{"compound": "trigonal Ge₂As₂Te₅ (0001) on a trigonal La₂O₃ (0001) substrate", "method": "r2SCAN+rVV10", "separation work [J/m^2]": 0.407, "shortest interfacial contact distance [Å]": 3.57, "interfacial dipole [eV]": 0.0618}
{"compound": "amorphous Al0.8Mg0.2O1.02N0.25 on GaN", "method": "dielectric-dependent PBE0", "remark": "a learned potential made the glass", "computed band gap of the dielectric [eV]": 5.62}
{"compound": "SiSe", "space_group": "Pnma", "method": "HSE", "computed E_g (direct) [eV]": 0.74}
{"compound": "film of tetragonal BaMoO₄ (101) on orthorhombic CdP₂ (100)", "method": "r2SCAN+rVV10 with HSE06 band edges", "VBO (BaMoO₄ − CdP₂) [eV]": -3.18, "CBO (BaMoO₄ − CdP₂) [eV]": 0.233}
{"compound": "Cmc21 Bi2SiO5(110) on P63/mmc MoS2(0001)", "method": "r2SCAN+rVV10", "separation work [J/m^2]": 0.257, "shortest interfacial contact distance [Å]": 3.07, "interfacial dipole [eV]": -0.359}
{"compound": "Im-3m Li(110) on P6322 Ni3N(10-11)", "method": "r2SCAN+rVV10", "separation work [J/m^2]": 2.73, "shortest interfacial contact distance [Å]": 2.42, "work function difference (Li minus Ni₃N) [eV]": -1.22}
{"compound": "cubic SrS (100) on a tetragonal GeO₂ (100) substrate", "method": "r2SCAN+rVV10", "separation work [J/m^2]": 0.755, "shortest interfacial contact distance [Å]": 2.39, "interfacial dipole [eV]": -2.98}
{"compound": "Pm-3m TiTc(100) on Pnma BiF3(010)", "method": "r2SCAN+rVV10", "shortest interfacial contact distance [Å]": 1.95, "interfacial dipole [eV]": -1.80}